Q: What does DFT (r2SCAN) give for interstitial H in amorphous InGaZnO4 (cooled at 270 K/ps) (charge +1, as a hydroxyl whose O is bonded to Zn at 1.91 Å, In at 2.19 Å, with the next O 1.94 Å from H) (remark: a learned potential made the glass; this method's wavenumbers just missed their lab check)?
A: The harmonic O-H stretch wavenumber is 3543 cm-1, the O-H bond length is 0.975 Å and the Bader charge of H is 0.61 e.

Task: estimate the DFT (PBEsol) result for the band of the bend of OH bonded to Hf and Si (one mode per cell) at the reacting site after the step O-HfCl3* + H2S → O-HfCl2(SH)* + HCl (earlier: HfCl4 binds at O-H and loses Cl as HCl) on α-cristobalite SiO2(101) with 4.9 single silanols per nm² (1.6 nm² cell) (remark: not checked against measurements; the product may have lower forms; rough, from few k-points).
Answer: infrared intensity (per cell, summed over both in-plane directions) 110 km/mol